Calculations on intermetallic InW [Pm-3m] with LDA (VWN) yield an electronic density of states near the Fermi level (within about 0.4 eV) of 0.959 states/eV per atom. Calculations on neutral antisite S on the Re sublattice in ReTaS2Te2 [Imm2] (simulation box of 24 atoms) with r²SCAN yield an electronic density of states near the Fermi level (within about 0.4 eV) of 0.357 states/eV per atom. With PW91, we obtain for the calcium indium silicide CaIn2Si2 [P4mm] an electronic density of states near the Fermi level (within about 0.4 eV) of 0.186 states/eV per atom. With r²SCAN, we obtain for Al_Si (site 1 of 5) in SnSi5Ge5C [Pm] (1-in-10 replacement) an electronic density of states near the Fermi level (within about 0.4 eV) of 0.104 states/eV per atom. Calculations on B_C (site 2 of 2) in Si3CGe2 [Cm] (x_B = 8.33%) with GGA-PBEsol yield an electronic density of states near the Fermi level (within about 0.4 eV) of 0.130 states/eV per atom. Calculations on Cd_Li in intermetallic LiAg2 [P-3m1] (1-in-9 replacement) with PBE+D4 yield an electronic density of states near the Fermi level (within about 0.4 eV) of 0.267 states/eV per atom. With MS2, we obtain for ruthenium metal [Cmcm] an electronic density of states near the Fermi level (within about 0.4 eV) of 0.787 states/eV per atom. Calculations on a neutral Ga vacancy in LaGa2 [P6/mmm] (24-atom cell) with DFT-LDA yield an electronic density of states near the Fermi level (within about 0.4 eV) of 0.625 states/eV per atom. Calculations on Al_Si in Si4Ge3C [P-43m] (x_Al = 6.25%) with rSCAN yield an electronic density of states near the Fermi level (within about 0.4 eV) of 0.142 states/eV per atom. Calculations on V_Pt× in platinum palladium germanide PtPdGe2 [Pmn2_1] (32-atom host supercell) with GGA-PBE yield an electronic density of states near the Fermi level (within about 0.4 eV) of 0.304 states/eV per atom. With PBE+D3(BJ), we obtain for Sb substituting for Se (site 1 of 3) in Nb2Se3Te [P3m1] (under +1% of biaxial strain in the (0001) plane, 8.33% Sb) an electronic density of states near the Fermi level (within about 0.4 eV) of 0.695 states/eV per atom. With rev-vdW-DF2, we obtain for V_Ta× in titanium tantalum niobium nitride TiTaNb2N4 [P3m1] (32-atom host supercell) an electronic density of states near the Fermi level (within about 0.4 eV) of 0.380 states/eV per atom. Calculations on N_i× in δ-hafnium mononitride (32-atom host supercell) with WC (remark: doubtful: the differences between the cells may be largely numerical noise or rounding) yield an electronic density of states near the Fermi level (within about 0.4 eV) of 0.285 states/eV per atom. Calculations on intermetallic Mg4AgAu3 [Im-3m] with GGA-PBEsol yield an electronic density of states near the Fermi level (within about 0.4 eV) of 0.287 states/eV per atom, a maximum phonon frequency at Γ (simulation cell) of 264.0 1/cm and an alloy formation enthalpy from the Pm-3m parent compounds MgAu and MgAg of -5.330 meV per atom. Calculations on V3AsP2 [Cmcm] with WC yield an electronic density of states near the Fermi level (within about 0.4 eV) of 0.673 states/eV per atom. Calculations on Al2In2Sb3N [Cmm2] with PBEsol+SOC yield an electronic density of states near the Fermi level (within about 0.4 eV) of 0.331 states/eV per atom. With r²SCAN, we obtain for Ti_P× in titanium silver zinc phosphide TiAgZn3P4 [P-43m] (36-atom host supercell) an electronic density of states near the Fermi level (within about 0.4 eV) of 0.154 states/eV per atom. With DFT-LDA, we obtain for B_C in Ti3C2Ge MAX phase (x_B = 25%) (remark: doubtful: the average over energy may be far from the value at the Fermi level itself, and can even change the other way) an electronic density of states near the Fermi level (within about 0.4 eV) of 0.372 states/eV per atom. With PBE+D3(BJ), we obtain for Sc2CuS3Se [P-6m2] an electronic density of states near the Fermi level (within about 0.4 eV) of 0.290 states/eV per atom, a spin polarization P close to the Fermi level of -29.89 % and a largest on-site spin moment of 0.170 μ_B. With GGA-PBEsol, we obtain for Zr_La in lanthanum metal [I4/mmm] (1-in-36 replacement) an electronic density of states near the Fermi level (within about 0.4 eV) of 1.598 states/eV per atom. With GGA-PBEsol, we obtain for Pt_Ag in silver tantalum antimonide AgTa2Sb3 [P-4m2] (1-in-4 replacement) an electronic density of states near the Fermi level (within about 0.4 eV) of 0.513 states/eV per atom. With TPSS, we obtain for Cd_Al in intermetallic V3Al [Pm-3n] (1-in-8 replacement) an electronic density of states near the Fermi level (within about 0.4 eV) of 1.404 states/eV per atom and a largest on-site spin moment of 0.001 μ_B. Calculations on W_Zr in A15 Zr3Sn (1-in-24 replacement) with GGA-PBEsol yield an electronic density of states near the Fermi level (within about 0.4 eV) of 1.256 states/eV per atom. Calculations on S_Se (next to 1 Hf and 2 Ta) in a sheet of hafnium tantalum platinum selenide HfTaPtSe6 (1-in-18 replacement) with GGA-PBE (remark: doubtful) yield an electronic density of states near the Fermi level (within about 0.4 eV) of 0.366 states/eV per atom.